With DFT-r2SCAN, we obtain for a (100)-oriented Cu2InFeSe4 surface (I-42m) (5.6 Å thick film) a vacuum work function of 5.39 eV.
Calculations on a neutral Ca vacancy defect in Ca2Pt7CuP3 (I-4m2) (26-atom host supercell) with r2SCAN+SOC yield a density of states N(E) averaged over approximately EF ± 0.4 eV of 0.467 states/eV per atom.
Calculations on a neutral Te vacancy in Mo2Se3Te (R3m) (24-atom cell, from the pure elements) with DFT-HSE06 (remark: doubtful: it includes the strain energy of another functional's geometry) yield a formation energy E_f of 2.32 eV.
With r2SCAN+D3(BJ), we obtain for a (110)-oriented Rh2CuAl surface (Fm-3m) (10.4 Å thick film) (remark: doubtful) a density of states N(E) averaged over approximately EF ± 0.2 eV of 0.828 states/eV per atom.
Calculations on Mn2PtNi9 (Cmmm) with DFT-PBEsol yield a density of states N(E) averaged over approximately EF ± 0.4 eV of 1.343 states/eV per atom, an electron spin polarization in an energy window around EF of -12.92 % and a maximum local spin moment of 3.129 μB.
With DFT-HSE06, we obtain for NiAl2 (I4/mmm) a density of states N(E) averaged over approximately EF ± 0.2 eV of 0.311 states/eV per atom.
Calculations on a neutral H interstitial in Ca2GaAl (Cmcm) (32-atom cell, from the pure elements) with PET-OMat-S (machine-learned potential) yield a formation energy E_f of -0.34 eV.
With DFT-r2SCAN, we obtain for a (100)-oriented TaNi5 surface (Cmmm) (5.4 Å thick film) an average nearest-neighbor distance ⟨dNN⟩ of 2.446 angstrom, a distance between the top and bottom atomic planes of the slab of 3.721 angstrom and a minimum distance between any two atoms of 2.393 angstrom.